Simulation summary

monoclinic YSAt [P2₁/m, monoclinic] | DFT-r2SCAN | average distance from the Y site to its 3 nearest neighbors: 2.644 Å
MgPb2SnTe4 [P2/m] | DFT-HSE06 | hole effective mass (harmonic mean over directions): 0.071 m_0